Calculations on a TaMoN(001) contact to Mg2NF(001) with r2SCAN+rVV10 with HSE06 band edges (remark: this method failed a lab check: a barrier's change between two metals on one substrate) yield an electron barrier of 0.130 eV and a hole barrier of 3.54 eV.
With r2SCAN+rVV10 with HSE06 band edges, we obtain for a Nb3Si2(100) contact to silver indium sulfide (110) (remark: this method failed a lab check: a barrier's change between two metals on one substrate) an electron barrier of 0.367 eV and a hole barrier of 1.09 eV.
Calculations on the purple plague (111)/ML WSi2N4 junction with r2SCAN+rVV10 with HSE06 band edges (remark: this method failed a lab check: a barrier's change between two contacts, against spectra) yield an electron barrier of 0.988 eV and a hole barrier of 1.71 eV.
Calculations on CuPd(110) on PbF2(111) (fluorite structure) with r2SCAN+rVV10 with HSE06 band edges yield an electron barrier of 2.67 eV.
Calculations on a-Zr0.6La0.4O1.8 on top of 4H-SiC with r2SCAN with hybrid band edges (remark: a learned potential made the glass; this method failed a lab check: barrier for electrons) yield an electron barrier of 0.223 eV.
With r2SCAN+rVV10 with HSE06 band edges, we obtain for a sodium(111) contact to sodium phosphide (10-10), lattice match 3 (remark: this method failed a lab check: a barrier's change between two metals on one substrate) an electron barrier of -0.230 eV and a hole barrier of 1.39 eV.
Calculations on the lanthanum oxide (0001)–gallium(010) interface with r2SCAN+rVV10 with HSE06 band edges yield an electron barrier of 1.87 eV.
With r2SCAN+rVV10 with HSE06 band edges, we obtain for Sb(0001) on Li2SiO3(100) (lithium metasilicate structure) an electron barrier of 4.33 eV.
Calculations on the lanthanum indate (100)–platinum(111) interface with r2SCAN+rVV10 with HSE06 band edges yield an electron barrier of 2.36 eV.
With r2SCAN+rVV10 with HSE06 band edges, we obtain for a nickel monoaluminide (110) contact to thorium oxytelluride (001) (remark: this method failed a lab check: a barrier's change between two metals on one substrate) an electron barrier of -0.247 eV and a hole barrier of 0.788 eV.
Calculations on a niobium carbide (100) contact to aluminum arsenide (110) with r2SCAN+rVV10 with HSE06 band edges (remark: this method failed a lab check: a barrier's change between two metals on one substrate) yield an electron barrier of 1.07 eV and a hole barrier of 0.911 eV.
Calculations on the titanium(10-11)/ML molybdenum ditelluride junction with r2SCAN+rVV10 with HSE06 band edges (remark: this method failed a lab check: a barrier's change between two contacts, against spectra) yield an electron barrier of 0.647 eV and a hole barrier of 0.729 eV.
With r2SCAN+rVV10 with HSE06 band edges, we obtain for a palladium monosilicide (101) contact to magnesium germanium arsenide (001) (remark: this method failed a lab check: a barrier's change between two metals on one substrate) an electron barrier of 0.931 eV and a hole barrier of 0.582 eV.
Calculations on Fm-3m Pt(111) on Fd-3m C(110), fit 3 with r2SCAN+rVV10 with HSE06 band edges (remark: this method failed a lab check: a barrier's change between two metals on one substrate) yield an electron barrier of 4.02 eV and a hole barrier of 1.29 eV. When Pt on C (diamond) is measured, the Schottky barrier for holes is 2 eV (film, oxidised surface, boron-doped CVD layer).
With r2SCAN+rVV10 with HSE06 band edges, we obtain for Fm-3m ZrN(100) on Fm-3m Cs2ZrCl6(100) (remark: this method failed a lab check: a barrier's change between two metals on one substrate) an electron barrier of 0.422 eV and a hole barrier of 4.50 eV.
With r2SCAN with HSE06 band edges, we obtain for TaSi2 on AlSb(110) (remark: this method failed a lab check: a barrier's change between two contacts on one III–V crystal; this method failed a lab check: a barrier's change between two nitrides or other such compounds on Si or Ge) an electron barrier of 0.914 eV and a hole barrier of 0.657 eV.